bulk rock salt (Fm-3m) AlN by r²SCAN+rVV10 (remark: not checked against measurements) => volume per cation 16.36 Å³, E_rel (ref. bulk WZ, P63mc) 289.1 meV per cation
bulk non-polar orthorhombic (Pbcn) HfO2 by r²SCAN+rVV10 (remark: not checked against measurements) => volume per cation 36.39 Å³, energy above the bulk monoclinic (P21/c) polymorph 120.4 meV per cation
bulk tetragonal (P42/nmc) ZrO2 by r²SCAN+rVV10 (remark: not checked against measurements) => volume per cation 33.62 Å³, energy above the bulk monoclinic (P21/c) polymorph 60.9 meV per cation
bulk rutile (P42/mnm) SnO2 by r²SCAN+rVV10 (remark: not checked against measurements) => volume per cation 36.07 Å³
bulk non-polar orthorhombic (Pbcn) Hf0.5Zr0.5O2 by r²SCAN+rVV10 (remark: not checked against measurements) => volume per cation 36.70 Å³, energy above the bulk monoclinic (P21/c) polymorph 131.8 meV per cation